Calculated properties

transition-state theory on r²SCAN+rVV10 predicts that the reaction MoO2Cl2 → MoO2Cl* + Cl* at a full inhibitor layer of butyl(dimethylamino)dimethylsilane (bound by SiMe2(nBu)(NMe2) → SiC8H20N* + ½ H2; 2.0 per nm²), less one molecule per cell, on clean (110) facet of Mo (1.54 nm² supercell, gas pressure 10 Pa) (remark: not checked against measurements; an upper limit; with estimated vibrations) has a log10 of the reactive uptake coefficient at 400 °C of 0.0.